DFT results

According to r2SCAN+rVV10, Zr(NEtMe)4 adsorbed on α-cristobalite SiO2(101) with 4.9 single silanols per nm² (coverage 0.61 per nm², intact) (remark: at best metastable, as a reacted form is lower in r2SCAN+rVV10) has a min. d(H···N), H-bond with surface O-H as the donor of 1.56 Å, a largest change in Zr-N bond length on adsorption of 0.124 Å and a largest change in C-N bond length on adsorption of 0.018 Å.